Simulation summary

CaS3 (calcium trisulfide) [Aea2] by LDA → directional harmonic mean hole mass ⟨1/mh*⟩⁻¹ 0.559 m0
PbZrP2O8 [P-3m1] by LDA (remark: doubtful) → directional harmonic mean hole mass ⟨1/mh*⟩⁻¹ 3.954 m0
CsLiHgSe2 [I-4m2] by PBEsol+D3(BJ) → directional harmonic mean hole mass ⟨1/mh*⟩⁻¹ 0.302 m0
SrH2PbO2Br2 [Cm] by LAK → directional harmonic mean hole mass ⟨1/mh*⟩⁻¹ 1.798 m0
ZnMgGeSe3S [P1] by r2SCAN → directional harmonic mean hole mass ⟨1/mh*⟩⁻¹ 0.482 m0, Voigt–Reuss–Hill shear modulus 22.31 GPa, E_VRH 56.34 GPa, maximum phonon frequency at Γ (simulation cell) 359.4 1/cm, MgZnGeS4–MgZnGeSe4 mixing energy (I-4 endmembers as reference) 3.268 meV atom⁻¹, polycrystalline Poisson's ratio ν (Hill average) 0.263
Mg4Zn2S4TeSe [Cm] by HSE12 → directional harmonic mean hole mass ⟨1/mh*⟩⁻¹ 0.680 m0, Voigt–Reuss–Hill shear modulus 22.17 GPa, E_VRH 59.04 GPa, maximum phonon frequency at Γ (simulation cell) 351.7 1/cm, Mg2ZnS2Se–Mg2ZnS2Te mixing energy (Cmc21 endmembers as reference) 4.411 meV atom⁻¹, polycrystalline Poisson's ratio ν (Hill average) 0.331
TiAuAl [F-43m] by PBEsol+SOC → directional harmonic mean hole mass ⟨1/mh*⟩⁻¹ 0.275 m0
CaSc2O4 (calcium scandate) [Cmcm] by PBEsol (remark: doubtful) → directional harmonic mean hole mass ⟨1/mh*⟩⁻¹ 1.262 m0